Calculated properties

formula; space group; theory; result
In₅Rh₂Sc₄; P2/m; r²SCAN; "per-atom electron population of the occupied In(5p) states 2.2; In 5p-band center vs. E_F (occupied states) -2.69 eV"
Ag₂SbSe₄Y; P2/m; r²SCAN; "per-atom electron population of the occupied Ag(4d) states 9.9; silver 4d band centre (filled states only, valence band top at zero) -3.90 eV; per-atom electron population of the occupied Y(4d) states 1.8; per-atom electron population of the occupied Sb(5s) states 1.9; antimony 5s band centre (filled states only, valence band top at zero) -8.85 eV; per-atom electron population of the occupied Sb(5p) states 2.4"
Bi₂CuY; P4/nmm; r2SCAN+rVV10; "per-atom electron population of the occupied Bi(6p) states 3.6; Bi 6p-band center vs. E_F (occupied states) -3.19 eV"
CoLa₂NiO₆; P2₁/c; r2SCAN+U; "per-atom electron population of the occupied La(5d) states 1.1; lanthanum 5d band centre (filled states only, valence band top at zero) -3.18 eV; per-atom electron population of the occupied La(4f) states 0.2; lanthanum 4f band centre (filled states only, valence band top at zero) -2.26 eV; per-atom electron population of the occupied Ni(3d) states 8.1; nickel 3d band centre (filled states only, valence band top at zero) -3.26 eV"